DFT results

formula & symmetry & case & functional & remark & result \\
\hline
Si0.5Ge0.5(100)-(2×1), with one Cl on each dimer atom & - & etch step (*Si)GeCl3 + *Si-Cl → *Si-*Si + GeCl4(g), where the two that stay were already bonded before the step (GeCl4 leaving, with a neighbour's Cl; once the site has reacted with 2 HCl), at the Ge that starts bonded to Cl at 2.15, Cl at 2.16, Cl at 2.16 and Si at 2.45 Å, whose 2.45 Å bond breaks, 1.22 nm² cell & rev-vdW-DF2//r²SCAN+rVV10 & r2SCAN+rVV10 missed its lab check on desorption; includes the strain of a crowded layer; may include the relief of strain in an etched pit; one random arrangement of the alloy & energy change on reaction to the separated products 1.46 eV; desorption energy of the gas-phase product 0.30 eV \\
a-HfOF2 & - & reaction Hf(C2H5)3* + F* + Zn(C2H5)2(g) → Hf(C2H5)4* + ZnF(C2H5)(g) at a top Hf atom (originally bonded to 6 F), in-plane supercell area: 1.39 nm2 & r²SCAN+rVV10 & not checked against measurements; one site of one small amorphous model & reaction energy of ligand uptake 1.74 eV \\
HZO & Pc & gallium-for-hafnium substitution adjacent to a tantalum-for-hafnium substitution, polar orthorhombic phase, Hf and Zr in alternate (001) planes, charge -1, spin 1/2, about C1 symmetry, nucleus: Zr with 7 O at 2.08 to 2.29 Å, 3.39 Å from the atom with the most spin & DFT-HSE06 & - & N↑ − N↓ in the atom's Voronoi cell 0.011 electrons; atomic s spin population ρ_s (PAW sphere) 0.002 electrons; d-orbital spin population in the atom's PAW sphere 0.009 electrons \\
interstitial hydrogen in amorphous gallium zinc oxide (Ga:Zn = 2:1) & - & sample average & HSE06 (relaxed in HSE06) + transition-state theory with r²SCAN prefactors & a learned potential made the glass; the activation energy is too high, to judge by measurements & log D (base 10, D in cm²/s) at 100 °C with E_F pinned at the CBM and trapping in the -1 charge state -18.8 \\
IGZO & P2/m & gallium-on-zinc antisite defect adjacent to a zinc-on-gallium antisite defect, ordered cation arrangement, net magnetization 1 μB (q = +1), 0 μB (q = 0), local-minimum rather than ground-state structure for q = 0 & HISS + one-dimensional multiphonon theory with HSE06 coupling & the carrier changes its orbital on the way; from an extrapolated curve; such values missed their lab check badly, and real capture can be far faster & hole capture cross-section σ_p at 300 K via direct multiphonon emission, defect charge q = 0 before capture 2e-15 cm² \\
α-gallium nitride & - & manganese-for-gallium substitution adjacent to a missing nitrogen atom, charge 0, spin 5/2, about Cs symmetry, nucleus: N with 4 Ga at 1.94 to 1.97 Å, 3.16 Å from the atom with the most spin & PBEsol on HSE06 geometries & - & ¹⁴N Fermi contact hyperfine constant 2.28 MHz; dipolar hyperfine coupling T of ¹⁴N (A∥ = A_iso + 2T) 0.38 MHz; quadrupolar coupling constant C_Q for nitrogen-14 0.65 MHz; N↑ − N↓ in the atom's Voronoi cell 0.034 electrons \\
GaAlSb2 & P-4m2 & Sn on Al's site, an ordered alloy, with the pure elements as reservoirs & rev-vdW-DF2 with HSE06 band edges & not checked against measurements & midgap formation energy 0.78 eV; stable charge state q at midgap E_F 1 e \\
bilayer of HfSSe (Se-Hf-S from the bottom) on HfSSe (S-Hf-Se from the bottom) sliding from AbC AcB to AbC BaC stacking & - & anion positions in capital letters, lowest atomic plane first & r²SCAN+rVV10 & not checked against measurements & unit-cell parameter frozen at the single-layer value 3.687 Å; magnitude of the electrostatic potential drop across a lone HfSSe layer on this lattice 0.055 V; change in the electrostatic potential rise from the vacuum below to the vacuum above -130.9 mV; switchable P_2D (half the absolute change in vertical dipole per area) 0.580 pC/m; interlayer adhesion energy 16.64 meV/Å^2; activation energy for interlayer sliding 12.86 meV per unit cell \\